DFT results

formula; space group; system; functional; Ca vacancy migration barrier from a machine-learned potential [eV]; Em(V_Ca) for 3D percolation (MLIP) [eV]
Y2Ca4Se7; P-1, triclinic; ion: Ca, by: vacancy; the learned potential PET-MAD (on structures that it relaxed and DFT didn't); 1.29; 1.61